Computed values

r²SCAN run on HfTiZnZr (P4mm) finished: 450 nm reflectance = 45 %, 550 nm reflectance = 55 %, 633 nm reflectance = 63 %, 650 nm reflectance = 65 %
r²SCAN run on Sn6V6Zr (P6/mmm) finished: 450 nm reflectance = 45 %, 550 nm reflectance = 49 %, 633 nm reflectance = 50 %, 650 nm reflectance = 50 %
r²SCAN run on AsSc4Se2Te (P2/m) finished: 450 nm reflectance = 26 %, 550 nm reflectance = 24 %, 633 nm reflectance = 24 %, 650 nm reflectance = 25 %
r²SCAN run on Ag3Sc5 (P63/mcm) finished: 450 nm reflectance = 49 %, 550 nm reflectance = 50 %, 633 nm reflectance = 56 %, 650 nm reflectance = 57 %
r²SCAN run on GaRu2Zr (P4/mmm) finished: 450 nm reflectance = 53 %, 550 nm reflectance = 50 %, 633 nm reflectance = 49 %, 650 nm reflectance = 49 %
r²SCAN run on Be13Sr (Fm-3c) finished: 450 nm reflectance = 47 %, 550 nm reflectance = 55 %, 633 nm reflectance = 54 %, 650 nm reflectance = 54 %
r²SCAN run on La2ZrTiIr2 (Ibam) finished: 450 nm reflectance = 46 %, 550 nm reflectance = 45 %, 633 nm reflectance = 49 %, 650 nm reflectance = 50 %
r²SCAN run on Mg3IrAg2In3 (P-62m) finished: 450 nm reflectance = 66 %, 550 nm reflectance = 65 %, 633 nm reflectance = 69 %, 650 nm reflectance = 68 %